Computed values

[DFT (LDA)] perovskite thallium manganese trifluoride: magnetization M = 0.00 μB per atom
[v2-sregTM] NiGeF4 (space group Pmn2_1): magnetization M = 0.33 μB per atom
[HSEsol] Ti4CoIr8Al3 (space group P4/mmm), under an applied pressure of 8 GPa: magnetization M = 0.16 μB per atom
[DFT-PBEsol] Mn7LiCu4 (space group Pmm2) (remark: doubtful): magnetization M = 0.41 μB per atom
[DFT-HSE06] Ca3RuFe2O9 (space group P4/mmm), lattice fixed to that of Sr3RuFe2O9 (remark: doubtful: the cells may be in different spin or electronic states, so their differences needn't come from the stated change): magnetization M = 0.64 μB per atom
[DFT-r2SCAN] EuCd2 (space group Imma): magnetization M = 2.35 μB per atom
[WC] TiPt6Ge6 (space group P6/mmm): magnetization M = 0.08 μB per atom
[DFT-PBEsol] NbFe2Si (space group Fm-3m): magnetization M = 0.23 μB per atom
[PBEsol+SOC] Co5CuAl4 (space group P4/mmm), lattice fixed to that of Ir5CuAl4: magnetization M = 0.11 μB per atom
[v2-sregTM] L12 Fe3Pt (space group Pm-3m), +1.5% uniaxial strain parallel to [110]: magnetization M = 2.20 μB per atom [lab value: unstrained Fe3Pt (Cu3Au (L1_2) type, ordered, Pm-3m): saturation moment per atom 2.2 μB (extrapolated to 0 K, magnetization)]
[rev-vdW-DF2] UNi2P2 (space group I4/mmm): magnetization M = 0.32 μB per atom
[DFT-PBEsol] hexagonal Mn5Ge3 (space group P63/mcm), -2.4% biaxial strain in the (0001) plane: magnetization M = 1.47 μB per atom [lab value: unstrained Mn5Ge3 (D8_8, P63/mcm): saturation moment per atom 1.56 μB (0 K)]
[SCAN] ZrMnGe (space group I4/mmm), +1.5% uniaxial strain parallel to [001]: magnetization M = 0.82 μB per atom
[HSEsol] KTmO2 (space group R-3m): magnetization M = 0.50 μB per atom
[DFT-PBEsol] Sc3CoPt2 (space group P4/mmm): magnetization M = 0.07 μB per atom
[DFT-PBEsol] BaCuTiH6 (space group F-43m), +0.5% uniaxial strain parallel to [111] (remark: doubtful: the cells may differ in a second way, such as a distortion that only some of them made, so their differences needn't come from the stated change): magnetization M = 0.11 μB per atom